First-principles data

formula; symmetry; system; functional; remark; result; experiment
SrTe2; Pa-3; -; r2SCAN+rVV10; -; formation enthalpy -1.24 eV atom⁻¹; -
Li2SnF6; P42/mnm; -; r2SCAN; -; "electron polaron level below the CBM 3.53 eV; electron self-trapping energy 1.29 eV; self-trapping energy EST of an electron polaron on a metal or metalloid atom 1.29 eV"; -
N2SmTh; R-3m; -; r2SCAN; -; "calculated density 10.17 g/cm^3; E_compound − E_competing phases 6 meV/atom; DOS at the Fermi level 0.29 per eV per atom"; -
γ-Ca2SiO4; Pnma; -; r2SCAN+U ΔSCF, scaled to measurement; -; estimated energy of the first 4f–5d absorption band of Eu²⁺ 1.87 eV; -
F48FeGe3S8; C2/m; -; r2SCAN+rVV10; -; "calculated density 2.88 g/cm^3; E_compound − E_competing phases 36 meV/atom; atomisation energy per atom 3.46 eV atom⁻¹"; -
σ-phase CoV2; -; -; r2SCAN; -; "maximum on-site magnetic moment 0.88 μB; saturation magnetic polarisation Js 0.00 T; magnitude of the spin polarization at the Fermi level 0.00 %; energy of the lowest non-ferromagnetic order relative to the ferromagnetic state -7 meV per magnetic atom"; -
YW7S16; R3m; -; HSE06+D3; the magnetic order is undecided; "maximum on-site magnetic moment 0.38 μB; saturation magnetic polarisation Js 0.00 T; energy of the lowest non-ferromagnetic order relative to the ferromagnetic state -5 meV per magnetic atom"; -
La3NiPt; P2_1/m; -; r2SCAN; -; bulk modulus K 42 GPa; -
Heusler Co2MnGa; Fm-3m; (331) surface; r2SCAN; -; surface energy σ 2.22 J/m²; -
GeIn2N4Zn(1 1 0) surface; I-42m; -; HSE06, as a correction to r2SCAN+rVV10; from the mean of two faces 0.9 eV apart; "HSE06 ionisation potential (IP) 6.16 eV; HSE06 electron affinity of the most stable surface 4.59 eV"; -
Cu2PdTe6; P-31m; neutral missing Te atom (v_Te), Te-rich conditions; r2SCAN+rVV10; -; ΔEf 0.87 eV; -
GdO9V3; P2_1/m; -; r2SCAN+rVV10; -; "maximum on-site magnetic moment 6.86 μB; saturation magnetic polarisation Js 0.00 T; energy of the lowest non-ferromagnetic order relative to the ferromagnetic state -1 meV per magnetic atom"; -
α-P2Zn3; P4_2/nmc; -; r2SCAN+rVV10; -; formation enthalpy -0.26 eV atom⁻¹; formation enthalpy -39.5 kcal/mol, or -0.343 eV/atom (tetragonal, 298 K, from red phosphorus)
CdSe5Zn4; I-4m2; -; r2SCAN+rVV10; -; "calculated density 5.43 g/cm^3; E_compound − E_competing phases 9 meV/atom; atomisation energy per atom 2.96 eV atom⁻¹"; -
Hf2AlGe3; Amm2; -; r2SCAN; -; calculated Eg 0.00 eV; -
Li3N3Tc; P2_1/c; -; r2SCAN; -; formation enthalpy -0.58 eV atom⁻¹; -
As3CuSn2; Cc; -; r2SCAN; -; formation enthalpy -0.10 eV atom⁻¹; -
Sr2PtN2; I4/mmm; temperature: 1200; PET-OMat, by classical dynamics at 300 K; -; coefficient of linear thermal expansion (CLTE) at 300 K from MD simulations using a universal machine-learning potential 17.2 ppm/°C; -
GaPSZn(11-20) surface; R3m; -; r2SCAN+rVV10; -; surface energy σ 0.87 J/m²; -
BrCrS4Sb2; C2/m; neutral missing Cr atom (v_Cr), Cr-rich conditions; r2SCAN; -; ΔEf 4.30 eV; -
Nd3BiO6; Ia-3; -; HSE06; 4f levels left out; calculated lowest direct bandgap 3.52 eV; -
Ca3MoO6; R-3; neutral missing O atom (v_O); r2SCAN; -; vacancy-induced change in total magnetic moment 2 μB; -
C3GaNSi3; Pm; -; r2SCAN; -; "calculated density 4.03 g/cm^3; E_compound − E_competing phases 48 meV/atom; atomisation energy per atom 5.96 eV atom⁻¹"; -
La3S2Te; P-3m1; -; r2SCAN; -; bulk modulus K 73 GPa; -